Formula; Symmetry; System; Theory; Remark; Result
Si–C bond cleavage by aqueous NH2O⁻ in the low-k organosilicate cluster model Si(OSiH3)2(OH)-CH3; -; 3 additional explicit H₂O, etchant at 1 mol L⁻¹, associative reaction path; ωB97M-V/SMD//B3LYP-D4; this method missed its lab check; "Gibbs free energy of association of the separated reactants into the reactant complex at 25 °C -19.0 kJ/mol; Gibbs energy of the first transition state relative to the separated reactants (2 Si-O bonds form and H transfer, 25 °C) 107.1 kJ/mol; ΔG(INT) vs. separated reactants (adduct, 25 °C) 63.1 kJ/mol; Gibbs free energy change ΔG on going from the separated reactants to the second TS (Si–C scission and hydrogen transfer) at 25 °C 127.7 kJ/mol; product-complex free energy at 25 °C, referenced to the free reactants -94.9 kJ/mol"
reaction of RhCl(CO)2 with CH3CH2OH to form Rh(CH3CH2O)(CO)2 and HCl in the gas phase; -; -; ωB97M-V//ωB97X-D3(BJ); this method missed its lab check on transition metals' reaction enthalpies; "ΔH_rxn at 298 K 51.8 kJ/mol; Gibbs free energy change for the reaction at 100 °C and 1 bar 64.8 kJ/mol; Gibbs free energy change for the reaction at 200 °C and 1 bar 68.4 kJ/mol; Gibbs free energy change for the reaction at 300 °C and 1 bar 71.9 kJ/mol; Gibbs free energy change for the reaction at 400 °C and 1 bar 75.3 kJ/mol"
m-HfO2; -; defect pair of a titanium-for-hafnium substitution and a lutetium-for-hafnium substitution (Ti(Hf)–Lu(Hf)), most stable geometry for each charge state; HSEsol; "the supercell may bias an open shell's anisotropy; not checked against measurements"; "sensitivity of the defect formation energy to biaxial tensile strain in the (001) plane, charge state +1, electron chemical potential at the VBM -30 meV/%; dE_f/dε (uniaxial stress ∥ [100], tensile ε > 0, q = +1, EF = E_VBM) -10 meV/%"
amorphous indium zinc oxide with an atomic In:Zn ratio of 1:1; -; Zn atom (bonded to 4 O at 1.87 to 2.19 Å), sample 6, generated by quenching, no defect introduced; r2SCAN with semicore states; "such values missed their lab check; a learned potential made the glass"; nuclear quadrupole coupling constant C_Q of ⁶⁷Zn 28.4 MHz
cubic Y2O3; Ia-3; Si on Y's site next to a vacancy of O, charge +2, C1 symmetry; PBEsol at r2SCAN's lattice; -; mean separation of the defect's silicon atom from 4 neighbouring oxygen atoms 1.698 Å
an extra Hf atom in amorphous Ni50Zr50; -; relaxed from the largest voids, mean over sites; PBEsol on r2SCAN geometries; "not checked against measurements; a learned potential made the glass; other atoms move most in some hops"; dissolution energy at the saddle point of the lowest-barrier hop, relative to bulk Hf 1.44 eV
clean c-TaN(100) with a distorted structure; -; "I atom (bonded to Ta of the surface; one of 2 alike) of reacted SiI4 (split into I2Si (on Ta) and 2 × I (on Ta)), at a coverage of 0.65/nm²"; PBEsol ΔSCF on r2SCAN+rVV10 geometries; "its lab check passed, but had no case like this; the thin slab distorts; the surface is metastable, as it has a lower form; the slab is probably too thin, so it may be 0.4 eV off; other products may be lower"; I 3d5/2 core-level binding energy relative to EF (calibrated against one experimental peak) 619.32 eV
orthorhombic MgZnO2 (Pmc2₁) doped with Mo at 3.12% of the Zn sites, i.e. 6.6×10²⁰ Mo per cm³; -; ordered alloy, periodic array of neutral dopants, at the undoped r2SCAN lattice, site symmetry 1, no spin-orbit coupling; r²SCAN; "not checked against measurements; another form is close in energy, and other methods may prefer it"; "projection of the CBM state onto Mo 20 %; CBM spin splitting (minority − majority) 0.148 eV"
a-In–Ga–Zn–O with cation ratio In:Ga:Zn = 2:3:1; -; "O atom (bonded to 2 In, 1 Ga and 1 Zn; 3.21 Å from the defect) at interstitial H (charge -1; as H on metal; nearest metals In at 1.7 Å, In at 3.0 Å, Ga at 3.1 Å, Ga at 3.3 Å and Ga at 3.6 Å)"; LAK on r2SCAN geometries; "such values missed their lab check; a learned potential made the glass; usually not the lowest form at this charge"; ¹⁷O NMR quadrupolar coupling parameter C_Q -2.37 MHz
Si; -; defect pair of a sulfur substitutional and an arsenic substitutional (S(Si)–As(Si)), charge +1, C3v symmetry, atom: the defect's S, with 3 Si as neighbours; PBEsol at r2SCAN's lattice; -; highest local vibrational mode (LVM) frequency with only this atom allowed to move (64-site supercell, single-k-point sampling) 308 cm-1
interstitial H near the interface of SiO2 on relaxed Si0.5Ge0.5(001); -; 8.6 Å inside the Si0.5Ge0.5 from interface no. 1, bonded to 2 Si for the +1 charge state, to 1 Si for the -1 charge state; HSE; "one site in one model; this method missed its lab check"; "(+1/-1) charge transition level above the VBM of Si0.5Ge0.5 0.37 eV; (+1/-1) charge transition level below the CBM of Si0.5Ge0.5 0.56 eV; +1/-1 trap level above the valence band edge of amorphous SiO2 4.66 eV; (+1/-1) charge transition level below the CBM of amorphous SiO2 2.81 eV"
theta-Al2O3; -; nitrogen-for-oxygen substitution (N(O)), 4-fold Al-coordinated O site, mean distance 1.93 Å, total magnetic moment 1 μB for q = 0 and 0 μB for q = -1, metastable configuration for q = 0; r²SCAN; such values missed their lab check; "effective harmonic phonon energy of the q = 0 potential energy curve in the 0/-1 configuration coordinate diagram 52 meV; E(q = -1, Req of q = 0) − E(q = -1, Req of q = -1) 1.60 eV; Huang–Rhys factor S for relaxation in charge state -1 from the geometry of charge state 0 22; effective harmonic phonon energy of the q = -1 potential energy curve in the 0/-1 configuration coordinate diagram 65 meV; emission FWHM at 0 K for electron capture in charge state 0 0.78 eV"